Computed values

With MS1, we obtain for a substitutional Al impurity at the Sn site (Al_{Sn}) (next to 4 Ge) in ordered Sn0.5Ge0.5 [R-3m, No. 166] (1 in every 16 substituted) a D(E) averaged from about 0.4 eV below to about 0.4 eV above E_F of 0.113 states/eV per atom.